First-principles data

CrMo2Te6 [C2/m] / r2SCAN+rVV10 / ρ × λ (worst axis): 70.4 ×10⁻¹⁶ Ω m²